Crystal & Case & Functional & Remark & Result \\
\hline
bare Mo(110) & band of the umbrella of CH3 bonded to three Mo (mixed with the antisymmetric deformation of CH3 bonded to three Mo; one mode per cell) at the reacting site before the step Me* + H* → CH4 (earlier: CH4 dissociates at a bond to H), 1.1 nm² cell & rev-vdW-DF2 & not checked against measurements & out-of-plane IR intensity per cell 18 km/mol \\
α-cristobalite SiO₂(101) slab bearing 4.9 single silanols (≡Si-OH) per square nanometer of surface & band of the Si-O stretch of O bonded to Hf and Si (mixed with the bend of OH bonded to Hf and Si; Hf-O stretch of O bonded to Hf and Si; one mode per cell) at the reacting site before the step O-HfCl(OH)2* + H2O → O-Hf(OH)3* + HCl (earlier: HfCl4 binds at O-H and loses Cl as HCl, then H2O replaces the grafted group's Cl with OH, releasing HCl (twice)), 1.6 nm² cell & r2SCAN+rVV10 & not checked against measurements & out-of-plane IR intensity per cell 350 km/mol \\
H/Si(110) (H-capped everywhere but the reacting site) & band of the Si-H stretch of SiH bonded to three Si (3 modes per cell) beside the reacting site before the step SiHCl3(g) → SiCl3* + H* (at two bonded surface atoms (bare Si and bare Si)), 1.3 nm² cell & r2SCAN+rVV10 & not checked against measurements & out-of-plane IR intensity per cell 31 km/mol \\
InGaZnO₄ (amorphous, surface OH: 6.9 nm⁻²) & band of the skeletal bend at Al bonded to C and three O (the lower in wavenumber of 2 such; 2 modes per cell) at the reacting site before the step O-AlMe(OiPr)* + H2O → O-Al(OH)(OiPr)* + CH4 (earlier: AlMe2(OiPr) monomer binds at O-H and loses Me as CH4), 1.2 nm² cell & GGA-PBEsol & not checked against measurements; one small patch, and a learned potential made the glass; rough, from few k-points & per-cell infrared absorption intensity summed over x and y in the surface plane 48 km/mol \\
bare β-Ga2O3(010) & band of the symmetric C-H stretch of CH3 bonded to N (2 modes per cell) at the reacting site after the step SiMe3(NMe2) → SiMe3* + NMe2*, 1.4 nm² cell & GGA-PBEsol & not checked against measurements; the product may have lower forms & out-of-plane IR intensity per cell 55 km/mol \\
bare (0001) surface of α-Al₂O₃ & band of the antisymmetric C-H stretch of CH3 bonded to N (the lower in wavenumber of 2 such; 2 modes per cell) at the reacting site after the step SiMe2(NMe2)2 → SiMe2(NMe2)* + NMe2*, 1.4 nm² cell & rev-vdW-DF2 & not checked against measurements; other bonds also changed, which the equation doesn't show; the product may have lower forms & out-of-plane IR intensity per cell 4.4 km/mol \\
bare Ge(100), with buckled dimers (p(2×2)) & band of the C-H stretch of CH3 bonded to N (the higher in wavenumber of 2 such; one mode per cell) at the reacting site after the step Hf(NEtMe)4 → Hf(NEtMe)3* + NEtMe*, 1.3 nm² cell & GGA-PBEsol & not checked against measurements; another conformer than in r2SCAN+rVV10; the product may have lower forms & out-of-plane IR intensity per cell 0.6 km/mol \\
Ru(0001), with a quarter layer of O in hcp hollows (2×2) & band of the rock of CH3 bonded to Ru (the lower in wavenumber of 2 such; one mode per cell) at the reacting site after the step InMe3 → InMe2* + Me*, 1.0 nm² cell & r2SCAN+rVV10 & not checked against measurements; the product may have lower forms & out-of-plane IR intensity per cell 1.4 km/mol \\
InAs(110), clean surface & band of the symmetric Mo-O stretch of O bonded to In and Mo (one mode per cell) at the reacting site after the step MoO2Cl2 → MoO2Cl* + Cl*, 1.6 nm² cell & GGA-PBEsol & not checked against measurements; the product may have lower forms & out-of-plane IR intensity per cell 0.0 km/mol \\
hydroxylated anatase TiO₂(001) surface (4.7 terminal OH/nm²) & band of the O-H stretch of OH bonded to Ti (one mode per cell), 1.3 nm² cell & r2SCAN+rVV10 & not checked against measurements; the real surface's full reconstruction is left out & out-of-plane IR intensity per cell 63 km/mol \\